Simulation summary

Q: What does r²SCAN+rVV10//rev-vdW-DF2 give for the reaction Ta((CH3)3CN)(N(CH3)2)2* → Ta(N(CH3)2)2* + (CH3)3CN* on N-terminated ε-TaN(10-11) (remark: the same calculation in rev-vdW-DF2 missed its lab check; the saddle has no imaginary mode on a rigid slab)?
A: The activation energy (Ea) relative to the adsorbed reactant state is 1.11 eV.

Q: What does r²SCAN+rVV10 give for a single Sn adatom on Mo(110)?
A: The distance to the closest Mo atom at the energetically most favorable site is 2.73 angstrom, the Δz from the clean surface's topmost atom, at the most stable binding site is 2.18 angstrom, the Bader charge at the most stable site is -0.14 e and the magnitude of the adatom's Hirshfeld magnetic moment (spin only) at the lowest-energy site is 0.00 Bohr magnetons.

Task: estimate the r²SCAN result for a metal with a share of the trapped electrons at interstitial H (charge -1; with two electrons trapped on metals) in InGaZnO4 (amorphous, low density, 5.24 g/cm³) (remark: such values missed their lab check; a learned potential made the glass; some sites may ionize in a larger cell; most sites include a lasting rearrangement of the glass; most sites are probably less stable than at charge +1).
Answer: mean absolute ⁶⁷Zn quadrupolar coupling constant C_Q over 4 sites where that atom is Zn 23.6 MHz, minimum magnitude of the ⁶⁷Zn quadrupolar coupling constant C_Q over 4 sites where that atom is Zn 11.6 MHz, unsigned ⁶⁷Zn QCC (C_Q), max. over 4 Zn sites 41.4 MHz and variability (1 SD) in the magnitude of the ⁶⁷Zn QCC (C_Q) across 4 Zn-occupied sites 12.6 MHz

Task: estimate the r²SCAN+rVV10 result for the perovskite phase of SrSnO3 ((001)-oriented film under 0% biaxial strain, Pnma phase) (remark: not checked against measurements).
Answer: ⟨Sr–X⟩ bond length 2.672 angstrom, d_min of Sr bonds 2.509 angstrom, effective number of nearest neighbors around Sr 8.4, maximum displacement d_max of Sr from its ideal site 0.16 angstrom, ⟨Sn–X⟩ bond length 2.057 angstrom and d_min of Sn bonds 2.056 angstrom

Task: estimate the LAK on r²SCAN geometries result for an O atom (of a hydroxyl; neighbours Ga at 1.97 Å (which has 5 O), Zn at 2.04 Å (5 O); H at 0.974 Å; 0.97 Å from the defect) at interstitial H (charge -1; as a hydroxyl; nearest metals Ga at 2.4 Å, Zn at 2.4 Å, Ga at 2.7 Å, Ga at 2.8 Å and Ga at 2.8 Å) in amorphous gallium zinc oxide with an atomic Ga:Zn ratio of 1:1 (remark: such values missed their lab check; a learned potential made the glass; metals trap two of the electrons, and in HSE06 such forms are almost never as stable as charge +1; includes a lasting rearrangement of the glass).
Answer: oxygen-17 quadrupolar coupling C_Q 6.65 MHz and electric field gradient asymmetry parameter 0.74

Task: estimate the r²SCAN with semicore states result for an O atom (bonded to 3 In at 2.07 to 2.17 Å) in am-In2O3 (defect-free, melt-quenched sample 1) (remark: such values missed their lab check; a learned potential made the glass).
Answer: oxygen-17 quadrupolar coupling C_Q 5.90 MHz

Task: estimate the transition-state theory on r²SCAN+rVV10 result for the reaction Hf(NMe2)4 → Hf(NMe2)3* + NMe2* (Hf(NMe2)4 = tetrakis(dimethylamido)hafnium) at a full inhibitor layer of methanesulfonic acid (bound by MeSO3H → CH3SO3* + ½ H2; 5.7 per nm²) on clean Ru(0001) (surface cell area 1.57 nm², p = 10 Pa) (remark: not checked against measurements; a structure isn't fully relaxed; an inhibitor lifts off the surface, over an unknown barrier; from a constrained structure, not a true saddle; includes a rearrangement of the surface; the final products' energy is unknown; the inhibitors move aside, over an unknown barrier; with estimated vibrations).
Answer: log10(net TOF / s⁻¹) at 150 °C, without competing reactions -43.7, log10(net TOF / s⁻¹) at 250 °C, without competing reactions -36.7 and log10(net TOF / s⁻¹) at 350 °C, without competing reactions -31.8

Q: What does PW6B95-D3(BJ)//ωB97X-D3(BJ) give for the gas-phase abstraction Ru(dmpd)2 + H → Ru(CH3C(CH2)CHC(CH2)CH2)(dmpd) + H2 (dmpd: 2,4-dimethylpentadienyl) (remark: the same calculation in ωB97M-V missed its lab check on transition metals' reaction enthalpies)?
A: The enthalpy of reaction at 298 K is -24.8 kJ/mol.

Q: What does HSE06 give for H at the S position in tungstenite (WS2) (P63/mmc) (remark: this method missed its lab check)?
A: The max. stable charge state q is 1 e and the lowest stable charge state is -1 e.

Q: What does r²SCAN+rVV10 give for a single Cu atom adsorbed on a pseudomorphic Ir bilayer on Rh(111) (remark: not checked against measurements; the program warned about an electronic state; the slab's magnetism may be an artefact; the added element's arrangement is assumed)?
A: The surface migration energy by the hopping mechanism, easiest direction is 0.157 eV.

Task: estimate the r²SCAN+rVV10 result for SiMe3(NHSiMe3) adsorbed on bare C54-TiSi2(001) (adsorbed as the whole molecule, 0.64 per square nanometre) (remark: the thin slab distorts; the surface is metastable, as it has a lower form; a bond of the surface opens).
Answer: slab deformation energy 0.19 eV, energy cost of distorting the adsorbate from its free geometry to its adsorbed geometry 0.15 eV, adsorbate-surface interaction energy relative to the deformed fragments -1.53 eV and non-local dispersion part of the adsorption energy -0.54 eV

Task: estimate the r²SCAN+rVV10 + harmonic transition-state theory on rescaled rev-vdW-DF2 geometries and vibrations result for the inward C diffusion step at the Al3Sc(111) surface terminated by Al and Sc (1.1 C atoms per nm², from the lowest-energy adsorption site to the lowest-energy subsurface site at depth ≤ 2.15 Å) (remark: not checked against measurements).
Answer: log10 of the rate coefficient in 1/s at 200 °C 3.3, log10 of the rate coefficient in 1/s at 300 °C 5.0 and log10 of the rate coefficient in 1/s at 400 °C 6.2

Task: estimate the harmonic transition-state theory on rev-vdW-DF2 result for the reaction AlHBr* → AlH* + Br* on Al-terminated γ-TiAl(110) (remark: this method missed its lab check on barriers).
Answer: log10 of the forward rate constant in s⁻¹ at 200 °C 10.9, log10 of the forward rate constant in s⁻¹ at 300 °C 11.2, log10 of the forward rate constant in s⁻¹ at 400 °C 11.5 and log10 kb (s⁻¹ per site, unit coverages) at 300 °C 11.6

Task: estimate the CCSD(T)//ωB97X-D3(BJ) result for the gas-phase dipolar dissociation e⁻ + W(PF3) → W⁺ + PF3⁻ + e⁻ (remark: not checked against measurements; a ground state's spin is unsure).
Answer: thermochemical reaction threshold ΔE(0 K) 8.94 eV

Q: What does CCSD(T)//ωB97X-D3(BJ) give for gaseous MoO (name: molybdenum monoxide) (remark: not checked against measurements; a ground state's spin is unsure)?
A: The adiabatic electron affinity is 1.24 eV and the vertical electron detachment energy of the anion is 1.23 eV.

Task: estimate the scalar-relativistic Hartree-Fock result for the isolated neutral C–Br diatomic system (vs. Ecm, classical scattering on the repulsive part of V(r), lowest state found) (remark: not checked against measurements).
Answer: momentum-transfer cross section at 100 eV 2.51 Å², momentum-transfer cross section at 300 eV 1.38 Å², momentum-transfer cross section at 1000 eV 0.614 Å² and momentum-transfer cross section at 3000 eV 0.259 Å²

Q: What does r²SCAN+rVV10 give for the reaction GeCl4(g) → GeCl3* + Cl* (dissociative adsorption; GeCl3 goes to the Ge atom and Cl to the Si atom) at the two atoms of one dimer (bare Si and bare Ge) on H-terminated Si(001)-(2×1) except at the reaction site (surface supercell of 2.36 nm²)?
A: The d(Ge-Ge) of the new bond, product is 2.44 angstrom and the Cl-Si bond length of the newly formed bond in the product is 2.07 angstrom.

Task: estimate the r²SCAN on r²SCAN+rVV10 geometries result for an unsupported 5-cation-layer ZrO2 (111) slab cleaved from the centrosymmetric orthorhombic Pbcn phase (indexing cell: 5.0 × 5.6 × 5.2 Å, in-plane lattice: relaxed, reference area: as cut, surfaces: bare) (remark: not checked against measurements).
Answer: energy of the parent bulk crystal relative to the bulk monoclinic (P21/c) phase 125.9 meV per cation

Q: What does HSE06 give for interstitial H near the interface of Si4O5N2 on Si(001) (0.5 Å into the amorphous Si4O5N2 from interface 1, bonded to 1 Si at charge +1, bonded to 1 Si at charge -1) (remark: one site in one model; one charge is only metastable; includes a wider rearrangement of the stack; a lower state of another sort isn't counted; the H stays a proton, with its electrons on the stack's own atoms; not converged with the cell's size; this method missed its lab check; includes rebonding)?
A: The optical (vertical) transition level ε_opt(0→+1) above the valence band edge of Si is -0.08 eV, the lattice relaxation energy following the vertical 0 → +1 transition is 1.25 eV and the mass-weighted distortion ΔQ (+1/0) is 15.4 amu^½ Å.

Q: What does rev-vdW-DF2 give for splitting of chemisorbed SiHCl3 into adsorbed SiHCl2 and a chlorine adatom on Si-terminated CoSi2(111) (remark: this method missed its lab check)?
A: The activation energy (Ea) relative to the adsorbed reactant state is 1.02 eV and the energy of the activated complex relative to the reactant in the gas phase is 0.63 eV.

Task: estimate the r²SCAN+rVV10 result for HfCl4 adsorbed on bare hexagonal La2O3(0001) (coverage 0.83 per nm², intact).
Answer: slab deformation energy 1.33 eV, energy cost of distorting the adsorbate from its free geometry to its adsorbed geometry 2.28 eV, adsorbate-surface interaction energy relative to the deformed fragments -6.51 eV, non-local dispersion part of the adsorption energy -0.53 eV, ΔZPE of adsorption 0.02 eV and maximum adsorbate vibrational wavenumber (harmonic approximation) 353 cm-1

Q: What does transition-state theory on rev-vdW-DF2//r²SCAN+rVV10 give for the reaction imidazole → N2C3H3* + H* (by N-H scission, opening one of the surface's Si-O bonds) on amorphous SiO2 with 4.1 OH per 100 Å² of surface (surface cell area 1.45 nm², p = 10 Pa) (remark: this method missed its lab check on sticking probabilities; one patch of a glass that a learned potential made; the product can fall back, so it assumes a further step that takes 1 s; the slab has a lower form; with estimated vibrations)?
A: The log10(net TOF / s⁻¹) at 150 °C, without competing reactions is -15.5, the log10(net TOF / s⁻¹) at 250 °C, without competing reactions is -13.8, the log10(net TOF / s⁻¹) at 350 °C, without competing reactions is -13.9 and the log10(net TOF / s⁻¹) at 450 °C, without competing reactions is -14.0.

Task: estimate the r²SCAN with spin–orbit coupling result for orthorhombic CaRhIn (Pnma) (r2SCAN cell and atomic positions, with c > a > b).
Answer: specific Sharvin conductance, (001) plane 0.449 ×10¹⁵ S/m², specific Sharvin conductance, (100) plane 0.433 ×10¹⁵ S/m², specific Sharvin conductance, (010) plane 0.504 ×10¹⁵ S/m², specific Sharvin conductance, (110) plane 0.524 ×10¹⁵ S/m², specific Sharvin conductance, (101) plane 0.431 ×10¹⁵ S/m² and specific Sharvin conductance, (011) plane 0.515 ×10¹⁵ S/m²

Q: What does ωB97M-V/SMD//B3LYP-D4 give for Si–Si scission by aqueous NH4⁺/HF2⁻ in Si(SiH3)(OH)2-SiH3 (Si cluster model) (associative route in 1 M pre-associated etchant with 3 extra explicit solvent waters) (remark: this method missed its lab check)?
A: The electronic complexation energy (reactant complex minus separated reactants) is -45.9 kJ/mol, the electronic energy of the first transition state (Si-F bond formation) relative to the separated reactants is -13.6 kJ/mol, the electronic energy ΔE of the addition intermediate referenced to the free reactants is -29.6 kJ/mol, the electronic energy of the second transition state relative to the separated reactants (Si-Si breaks and H transfer) is -0.1 kJ/mol and the electronic energy of the product complex relative to the isolated reactants is -165.1 kJ/mol.

Task: estimate the PBE0-D3(BJ)/SMD//B3LYP-D4 result for the aqueous cleavage of the Si-N bond of Si(NH2)2F-NHSiH3 (a cluster model of silicon nitride) by water (helped by NH3) (3 further explicit waters, etchant at 1 mol/L, associative path) (remark: this method missed its lab check; probably overstates the barrier, as another protonated group would leave first; another path, with a much lower barrier, may be taken instead; ωB97M-V's Si-N barriers are far below those from measured etch rates).
Answer: activation free energy at 25 °C (largest rise from the reactants or any earlier minimum) 46.6 kJ/mol and log10(k_Eyring/s⁻¹) per bond at 25 °C with 1 mol/L etchant 4.6

Task: estimate the r²SCAN+rVV10//rev-vdW-DF2 result for solid C6H20N4Si (SMILES CN(C)N[Si](C)(C)NN(C)C) (molecular crystal, space group P-1, 2 formula units per primitive cell) (remark: the same calculation in rev-vdW-DF2 missed its lab check on differences between like compounds).
Answer: static energy of sublimation ΔE_sub, phonons and molecular vibrations excluded 96.9 kJ/mol and solid-to-gas enthalpy change at 298 K 90.2 kJ/mol

Task: estimate the a collision-limit estimate on PBE0-D3(BJ) with Lindemann falloff result for the gas-phase reaction Al(MeCp)Cl2 → Al(MeCp)Cl + Cl (remark: not checked against measurements).
Answer: log10 of the upper-bound rate coefficient in s⁻¹ (300 °C, 100 Pa N2 buffer gas) -25.2

Q: What does rev-vdW-DF2 give for F in place of one Al atom 2.3 Å below the Al-terminated θ-CuAl2(001) surface (F relaxes off the site)?
A: The height h of F above the top atoms of the bare surface is -1.76 angstrom, the displacement Δr of F from its nominal lattice site is 1.25 angstrom, the r(F–nearest Al) is 1.82 angstrom, the Bader charge on F is -1.00 e and the largest atomic displacement in the host lattice is 0.51 angstrom.

Task: estimate the LDA result for perovskite BaTiO3 with 1 Hf for Ti in 8 formula units (stress-free, space group R3m, pseudocubic axes a ≤ b ≤ c, single domain at 0 K and fixed strain) (remark: the same calculation in r2SCAN+rVV10 missed its lab check; seems to include a switch that may be irreversible; the cell is polar, so this may be a frozen ferroelectric's response).
Answer: effective k value along c over ±1 MV/cm 234, polarization change ΔP from 0 to 1 MV/cm along the stiffer of the ±c directions 4.23 μC/cm², stored energy per unit volume at 1 MV/cm applied along c in the stiffer sense 2.01 J/cm³, P(1 MV/cm) − P(0) along c in the softer sense 37.05 μC/cm² and energy storage density at 1 MV/cm in the softer direction along the c axis 3.01 J/cm³

Task: estimate the ωB97X-D3(BJ) result for gaseous GeHBr2⁺ (singlet, cation of: dibromogermyl radical).
Answer: ω_1 (harmonic, 6 modes in ascending order) 107 cm-1, ω_2 (harmonic, 6 modes in ascending order) 343 cm-1, ω_3 (harmonic, 6 modes in ascending order) 424 cm-1, ω_4 (harmonic, 6 modes in ascending order) 454 cm-1, ω_5 (harmonic, 6 modes in ascending order) 695 cm-1 and ω_6 (harmonic, 6 modes in ascending order) 2261 cm-1

Q: What does ωB97M-V//ωB97X-D3(BJ) give for gaseous Rh(EtCp)2 (name: bis(ethylcyclopentadienyl)rhodium) (remark: a ground state's spin is unsure)?
A: The Rh 4d character of the excess-electron orbital in the relaxed anion is 52 %, the C 2p character of the excess-electron orbital in the relaxed anion is 47 % and the root-mean-square orbital radius r_rms of the excess electron (relaxed anion) is 2.1 angstrom.

Q: What does a collision-limit estimate on ωB97M(2)//PBE0-D3(BJ) give for the gas-phase reaction AsCl2 → AsCl + Cl (remark: not checked against measurements)?
A: The upper bound on log10(k∞/s⁻¹) at 200 °C is -18.0, the upper bound on log10(k∞/s⁻¹) at 300 °C is -12.2 and the upper bound on log10(k∞/s⁻¹) at 400 °C is -8.0.